Simulation summary

InBSb2 in P3m1 by PBEsol -> D(E) averaged from about 0.4 eV below to about 0.4 eV above E_F 0.306 states/eV per atom
Ca₂Y₃S₆ in C2/m, no. 12, neutral Xe interstitial defect, 33-atom supercell, elemental reference states by PBEsol -> formation enthalpy 3.65 eV
TiTa₆Nb₂ in P3̄m1, no. 164, (0001) face, 17.0 Å thin film by rev-vdW-DF2 (remark: doubtful: it includes the strain energy of another functional's geometry) -> surface energy γ 2.82 J m⁻²
Cd₄ZnS₃Se₂ in Cm, no. 8 by LDA -> conduction-band effective mass 0.07 m0
D022 VPt₃ in I4/mmm, no. 139, Si at the vanadium position, substitution level 1/8 by HSE06 -> D(E) averaged from about 0.4 eV below to about 0.4 eV above E_F 0.572 states/eV per atom, spin polarization P close to the Fermi level 34.56 %, M_tot per cell 8.357 Bohr magnetons, maximum atom-resolved spin moment 1.942 Bohr magnetons
ZrTiAs2Te2 in Imm2, neutral As-on-Ti antisite, 30-atom cell, from the pure elements by OFR2 (remark: doubtful: it includes the strain energy of another functional's geometry) -> formation enthalpy 3.92 eV
Ba2PtGa in R3m by HISS -> D(E) averaged from about 0.2 eV below to about 0.2 eV above E_F 0.896 states/eV per atom
Cs₂CuAgO₂ in Fmmm, no. 69 by PBEsol (remark: doubtful) -> hole effective mass (harmonic mean over directions) 3.023 m0
ScNiSi₃ in Cmmm, no. 65 by r2SCAN -> atomic volume 15.1 A^3/atom
Sn₂Ge₂SSe₇ in P3m1, no. 156, neutral interstitial Sn, 36-atom supercell, elemental reference states by PBEsol+D3(BJ) (remark: doubtful: it includes the strain energy of another functional's geometry) -> formation enthalpy -0.67 eV
FeCo₆Pd₂ in C2/m, no. 12 by EAM (force field) -> VRH shear modulus G 54.63 GPa, VRH Young's modulus 148.0 GPa, Poisson's ratio (Hill) 0.354, isotropic aggregate V_P 5.071 km s⁻¹, S-wave velocity of the polycrystalline material 2.408 km s⁻¹, Debye characteristic temperature from elastic data 350.5 K
FeIr₆Pt in P4/mmm, no. 123, neutral vacant Ir site (next to 2 Fe, 8 Ir and 2 Pt), 32-atom supercell by HSE06 -> D(E) averaged from about 0.4 eV below to about 0.4 eV above E_F 0.710 states/eV per atom, spin polarization P close to the Fermi level 7.05 %, maximum atom-resolved spin moment 3.619 Bohr magnetons